Simulation summary

Formula	System	Method	Remark	Result
amorphous In-Ga mixed oxide with a molar In-to-Ga ratio of 1:5	O atom (neighbours Ga at 1.91 Å (which has 4 O), Ga at 2.00 Å (5 O), In at 2.18 Å (5 O), In at 2.33 Å (6 O)), pristine, quenched model 5, 1 eV broadening, energies calibrated against the measured ZnO peak	LAK with a full core hole on r2SCAN geometries	such values missed their lab check; a learned potential made the glass	leading-edge position of the O K-edge XAS at σ_abs = 0.25 Mb 532.72 eV; center of gravity of the O K-edge absorption from 528 to 548 eV 538.37 eV; O K-edge XAS peak position (1st of 4 peaks) 534.3 eV; O K-edge absorption peak energy (2nd of 4 peaks) 536.2 eV; photon energy at the 3rd of 4 O K-edge absorption maxima 538.0 eV; photon energy of the 4th of 4 absorption maxima at the oxygen K edge 542.3 eV
amorphous In-Ga mixed oxide with a molar In-to-Ga ratio of 2:1	O atom (neighbours Ga at 2.00 Å (which has 6 O), In at 2.09 Å (6 O), In at 2.14 Å (6 O), In at 2.24 Å (6 O)), pristine, quenched model 3, 1 eV broadening, energies calibrated against the measured ZnO peak	r2SCAN with a full core hole	such values missed their lab check; a learned potential made the glass	leading-edge position of the O K-edge XAS at σ_abs = 0.25 Mb 532.03 eV; center of gravity of the O K-edge absorption from 528 to 548 eV 538.75 eV; O K-edge XAS peak position (1st of 2 peaks) 533.7 eV; O K-edge absorption peak energy (2nd of 2 peaks) 540.8 eV
amorphous Ga-Zn mixed oxide with a molar Ga-to-Zn ratio of 5:1	O atom (neighbours Ga at 1.80 Å (which has 4 O), Ga at 1.86 Å (6 O), Ga at 2.33 Å (5 O); 3.69 Å from the defect) at an O vacancy (charge 0; the missing O was bonded to 3 Ga; nearest metals Ga at 1.3 Å, Ga at 1.4 Å, Ga at 3.0 Å, Ga at 3.2 Å and Ga at 3.5 Å), 1 eV line broadening, absolute energy scale set by the measured peak of ZnO	r2SCAN with a full core hole	such values missed their lab check; a learned potential made the glass; includes a lasting rearrangement of the glass	leading-edge position of the O K-edge XAS at σ_abs = 0.25 Mb 531.99 eV; center of gravity of the O K-edge absorption from 528 to 548 eV 538.96 eV; O K-edge XAS peak position (1st of 2 peaks) 534.2 eV; O K-edge absorption peak energy (2nd of 2 peaks) 541.6 eV
amorphous In-Ga-Zn-O (In:Ga:Zn = 2:3:1)	O atom (neighbours Ga at 1.80 Å (which has 4 O), In at 2.14 Å (6 O), In at 2.14 Å (6 O)), pristine, quenched model 6, 1 eV broadening, energies calibrated against the measured ZnO peak	LAK with a full core hole on r2SCAN geometries	such values missed their lab check; a learned potential made the glass	leading-edge position of the O K-edge XAS at σ_abs = 0.25 Mb 532.26 eV; center of gravity of the O K-edge absorption from 528 to 548 eV 538.24 eV; O K-edge XAS peak position (1st of 2 peaks) 534.3 eV; O K-edge absorption peak energy (2nd of 2 peaks) 537.1 eV
amorphous In-Ga mixed oxide with a molar In-to-Ga ratio of 1:2	O atom (neighbours In at 2.08 Å (which has 5 O), In at 2.09 Å (5 O), In at 2.15 Å (5 O)), pristine, quenched model 3, 1 eV broadening, energies calibrated against the measured ZnO peak	r2SCAN with a full core hole	such values missed their lab check; a learned potential made the glass	leading-edge position of the O K-edge XAS at σ_abs = 0.25 Mb 531.20 eV; center of gravity of the O K-edge absorption from 528 to 548 eV 538.30 eV; O K-edge XAS peak position (1st of 4 peaks) 532.5 eV; O K-edge absorption peak energy (2nd of 4 peaks) 535.7 eV; photon energy at the 3rd of 4 O K-edge absorption maxima 538.4 eV; photon energy of the 4th of 4 absorption maxima at the oxygen K edge 544.2 eV
a-InGaZnO4 at a low density of 5.53 g/cm³	O atom (neighbours Ga at 1.88 Å (which has 4 O), Ga at 1.98 Å (4 O), In at 2.04 Å (5 O)), pristine, quenched model 6, 1 eV broadening, energies calibrated against the measured ZnO peak	r2SCAN with a full core hole	such values missed their lab check; a learned potential made the glass	leading-edge position of the O K-edge XAS at σ_abs = 0.25 Mb 531.70 eV; center of gravity of the O K-edge absorption from 528 to 548 eV 538.67 eV; O K-edge XAS peak position (1st of 3 peaks) 534.4 eV; O K-edge absorption peak energy (2nd of 3 peaks) 538.1 eV; photon energy at the 3rd of 3 O K-edge absorption maxima 545.3 eV
a-Ga2O3	O atom (neighbours Ga at 1.87 Å (which has 4 O), Ga at 1.91 Å (3 O), Ga at 1.95 Å (5 O); 3.55 Å from the defect) at an O vacancy (charge 0; the missing O was bonded to 4 Ga; nearest metals Ga at 2.0 Å, Ga at 2.1 Å, Ga at 2.3 Å, Ga at 2.3 Å and Ga at 3.1 Å), 1 eV line broadening, absolute energy scale set by the measured peak of ZnO	r2SCAN with a full core hole	such values missed their lab check; a learned potential made the glass	leading-edge position of the O K-edge XAS at σ_abs = 0.25 Mb 531.99 eV; center of gravity of the O K-edge absorption from 528 to 548 eV 538.79 eV; O K-edge XAS peak position (1st of 2 peaks) 535.5 eV; O K-edge absorption peak energy (2nd of 2 peaks) 539.7 eV
amorphous In-Zn mixed oxide with a molar In-to-Zn ratio of 5:1	O atom (of a hydroxyl; neighbours Zn at 2.01 Å (which has 4 O), In at 2.17 Å (5 O); H at 0.968 Å; 0.97 Å from the defect) at interstitial H (charge +1; as a hydroxyl; nearest metals Zn at 2.4 Å, In at 2.7 Å, In at 2.8 Å, In at 3.0 Å and In at 3.5 Å), 1 eV line broadening, absolute energy scale set by the measured peak of ZnO	r2SCAN with half a core hole	such values missed their lab check; a learned potential made the glass	leading-edge position of the O K-edge XAS at σ_abs = 0.25 Mb 533.10 eV; center of gravity of the O K-edge absorption from 528 to 548 eV 539.82 eV; O K-edge XAS peak position (1st of 2 peaks) 537.6 eV; O K-edge absorption peak energy (2nd of 2 peaks) 542.0 eV
amorphous In-Ga-Zn oxide (In:Ga:Zn = 2:1:3)	O atom (neighbours Ga at 1.84 Å (which has 4 O), Zn at 2.00 Å (4 O), In at 2.14 Å (6 O), In at 2.36 Å (6 O)), defect-free, quenched sample 5, 1 eV broadening, energy scale calibrated to ZnO's measured peak	LAK with a full core hole on r2SCAN geometries	such values missed their lab check; a learned potential made the glass	leading-edge position of the O K-edge XAS at σ_abs = 0.25 Mb 532.25 eV; center of gravity of the O K-edge absorption from 528 to 548 eV 538.37 eV; O K-edge XAS peak position (1st of 3 peaks) 534.1 eV; O K-edge absorption peak energy (2nd of 3 peaks) 537.9 eV; photon energy at the 3rd of 3 O K-edge absorption maxima 540.9 eV
amorphous Ga-Zn mixed oxide with a molar Ga-to-Zn ratio of 2:1	O atom (neighbours Ga at 1.83 Å (which has 4 O), Zn at 1.93 Å (4 O), Ga at 2.10 Å (5 O)), pristine, quenched model 6, 1 eV broadening, energies calibrated against the measured ZnO peak	r2SCAN with a full core hole	such values missed their lab check; a learned potential made the glass	leading-edge position of the O K-edge XAS at σ_abs = 0.25 Mb 531.72 eV; center of gravity of the O K-edge absorption from 528 to 548 eV 538.72 eV; O K-edge XAS peak position (1st of 3 peaks) 533.5 eV; O K-edge absorption peak energy (2nd of 3 peaks) 538.9 eV; photon energy at the 3rd of 3 O K-edge absorption maxima 544.2 eV
amorphous In-Ga-Zn-O (In:Ga:Zn = 3:2:1)	O atom (neighbours Ga at 1.93 Å (which has 4 O), In at 2.18 Å (6 O), In at 2.26 Å (4 O), In at 2.27 Å (6 O); 2.56 Å from the defect) at an O vacancy (charge 0; the missing O was bonded to 2 In and 1 Ga; nearest metals In at 1.5 Å, In at 1.8 Å, Ga at 2.2 Å, In at 3.6 Å and Ga at 3.7 Å), 1 eV line broadening, absolute energy scale set by the measured peak of ZnO	r2SCAN with a full core hole	such values missed their lab check; a learned potential made the glass; the structure isn't a minimum in HSE06	leading-edge position of the O K-edge XAS at σ_abs = 0.25 Mb 531.26 eV; center of gravity of the O K-edge absorption from 528 to 548 eV 538.35 eV; O K-edge XAS peak position (1st of 3 peaks) 533.9 eV; O K-edge absorption peak energy (2nd of 3 peaks) 538.1 eV; photon energy at the 3rd of 3 O K-edge absorption maxima 542.3 eV
amorphous In-Ga-Zn-O (In:Ga:Zn = 1:1:2)	O atom (neighbours Ga at 1.88 Å (which has 4 O), Zn at 1.97 Å (4 O), Zn at 1.99 Å (4 O), Zn at 2.13 Å (5 O)), pristine, quenched model 8, 1 eV broadening, energies calibrated against the measured ZnO peak	r2SCAN with a full core hole	such values missed their lab check; a learned potential made the glass	leading-edge position of the O K-edge XAS at σ_abs = 0.25 Mb 532.64 eV; center of gravity of the O K-edge absorption from 528 to 548 eV 538.72 eV; O K-edge XAS peak position (1st of 3 peaks) 534.7 eV; O K-edge absorption peak energy (2nd of 3 peaks) 537.8 eV; photon energy at the 3rd of 3 O K-edge absorption maxima 542.7 eV
amorphous Ga-Zn oxide (Ga:Zn = 1:2)	O atom (neighbours Ga at 1.84 Å (which has 4 O), Zn at 1.91 Å (4 O), Ga at 1.94 Å (5 O)), defect-free, quenched sample 4, 1 eV broadening, energy scale calibrated to ZnO's measured peak	LAK with a full core hole on r2SCAN geometries	such values missed their lab check; a learned potential made the glass	leading-edge position of the O K-edge XAS at σ_abs = 0.25 Mb 532.46 eV; center of gravity of the O K-edge absorption from 528 to 548 eV 538.68 eV; X-ray energy at which the O K-edge absorption has its only peak 534.6 eV
amorphous In-Zn mixed oxide with a molar In-to-Zn ratio of 1:5	O atom (neighbours Zn at 1.97 Å (which has 4 O), Zn at 2.04 Å (4 O), Zn at 2.11 Å (4 O), In at 2.11 Å (5 O)), pristine, quenched model 2, 1 eV broadening, energies calibrated against the measured ZnO peak	r2SCAN with half a core hole	such values missed their lab check; a learned potential made the glass	leading-edge position of the O K-edge XAS at σ_abs = 0.25 Mb 531.74 eV; center of gravity of the O K-edge absorption from 528 to 548 eV 538.58 eV; O K-edge XAS peak position (1st of 3 peaks) 534.2 eV; O K-edge absorption peak energy (2nd of 3 peaks) 537.1 eV; photon energy at the 3rd of 3 O K-edge absorption maxima 546.8 eV
amorphous In-Ga-Zn oxide (In:Ga:Zn = 1:3:2)	O atom (neighbours Ga at 1.87 Å (which has 4 O), Zn at 1.88 Å (3 O), In at 2.07 Å (5 O); 3.83 Å from the defect) at an O vacancy (charge 0; the missing O was bonded to 2 In, 1 Ga and 1 Zn; nearest metals In at 1.8 Å, Zn at 1.9 Å, In at 2.3 Å, Zn at 3.2 Å and Ga at 3.2 Å), 1 eV broadening, energy scale calibrated to ZnO's measured peak	r2SCAN with a full core hole	such values missed their lab check; a learned potential made the glass; includes a lasting rearrangement of the glass	leading-edge position of the O K-edge XAS at σ_abs = 0.25 Mb 531.94 eV; center of gravity of the O K-edge absorption from 528 to 548 eV 538.90 eV; O K-edge XAS peak position (1st of 2 peaks) 533.6 eV; O K-edge absorption peak energy (2nd of 2 peaks) 537.6 eV
amorphous In-Ga-Zn-O (In:Ga:Zn = 1:3:6)	O atom (of a hydroxyl; neighbours Zn at 1.99 Å (which has 4 O), Zn at 2.01 Å (4 O), Zn at 2.04 Å (4 O); H at 0.971 Å; 0.97 Å from the defect) at interstitial H (charge +1; as a hydroxyl; nearest metals Zn at 2.5 Å, Zn at 2.5 Å, Zn at 2.6 Å, Ga at 3.1 Å and In at 3.6 Å), 1 eV line broadening, absolute energy scale set by the measured peak of ZnO	LAK with a full core hole on r2SCAN geometries	such values missed their lab check; a learned potential made the glass; includes a lasting rearrangement of the glass	leading-edge position of the O K-edge XAS at σ_abs = 0.25 Mb 533.83 eV; center of gravity of the O K-edge absorption from 528 to 548 eV 539.49 eV; O K-edge XAS peak position (1st of 3 peaks) 535.6 eV; O K-edge absorption peak energy (2nd of 3 peaks) 538.1 eV; photon energy at the 3rd of 3 O K-edge absorption maxima 546.8 eV